According to r²SCAN, a neutral O vacancy in 9R-BaRuO3 (space group R-3m) (site 18h at 0.16 0.84 0.56, O-rich) has a formation energy without structural relaxation of 3.66 eV and a change in net magnetic moment of 0.1 μB. At the r²SCAN level, a neutral Sn vacancy in TiSn2O4 (space group P42/mbc) (Sn-rich) shows a formation energy without structural relaxation of 4.63 eV. According to r²SCAN, a neutral missing P atom in γ-Zn3(PO4)2 (P-rich regime) has a formation energy without structural relaxation of 16.39 eV and a change in net magnetic moment of 1 μB. At the r²SCAN level, a neutral missing P atom in Al1 In1 P2 (space group I-42d) (P-rich regime) shows a formation energy without structural relaxation of 4.24 eV and a change in net magnetic moment of 1 μB. According to r²SCAN, a neutral missing Y atom in Pt1 Sb1 Y1 (space group F-43m) (Y-rich regime) has a formation energy without structural relaxation of 4.68 eV. At the r²SCAN level, the neutral vacancy in Mn (space group P4132) (8c position, (x, y, z) = (0.06, 0.06, 0.06), manganese-rich environment) shows a formation energy without structural relaxation of 2.05 eV and a change in net magnetic moment of 3.4 μB. According to r²SCAN, a neutral missing Al atom in Al3 Hf2 (space group Fdd2) (8a site (0, 0, 0.13), Al-rich conditions) has a formation energy without structural relaxation of 2.81 eV. According to r²SCAN, a neutral B vacancy in YCo2B2 (space group I4/mmm) (B-rich) has a formation energy without structural relaxation of 2.77 eV and a change in net magnetic moment of 0.0 μB. At the r²SCAN level, a neutral missing Mn atom in low-temperature Mn4Al11 (Mn-rich chemical potentials, position 2i, (x, y, z) = (0.32, 0.86, 0.6)) shows a formation energy without structural relaxation of 1.87 eV and a change in net magnetic moment of -4.1 μB. At the r²SCAN level, a neutral missing Zr atom in B12 Zr1 (space group Fm-3m) (Zr-rich regime) shows a formation energy without structural relaxation of 5.12 eV and a change in net magnetic moment of 0.0 μB. According to r²SCAN, a neutral missing Si atom in Mo1 Si1 Zr1 (space group Pnma) (Si-rich regime) has a formation energy without structural relaxation of 4.25 eV. According to r²SCAN, a neutral O vacancy in KTaP2O6(P2O7) (space group P212121) (site 4a at 0.15 0.94 0.09, O-rich) has a formation energy without structural relaxation of 3.87 eV and a change in net magnetic moment of 0.0 μB. At the r²SCAN level, a neutral missing La atom in La2 O9 W2 (space group P-1) (La-rich chemical potentials, position 2i, (x, y, z) = (0.34, 0.85, 0.74)) shows a formation energy without structural relaxation of 16.57 eV and a change in net magnetic moment of 1 μB. According to r²SCAN, a neutral Ge vacancy in GeSi7 (space group P-43m) (Ge-rich) has a formation energy without structural relaxation of 4.15 eV and a change in net magnetic moment of 0.0 μB. According to r²SCAN, a neutral missing Ga atom in Ga1 Rh4 Si3 Y2 (space group P-4m2) (Ga-rich regime) has a formation energy without structural relaxation of 1.69 eV and a change in net magnetic moment of 0.0 μB. At the r²SCAN level, a neutral Cr vacancy in YCr6Ge6 (space group Amm2) (site 4c at 0.25 0 0.48, Cr-rich) shows a formation energy without structural relaxation of 0.75 eV and a change in net magnetic moment of 4.7 μB.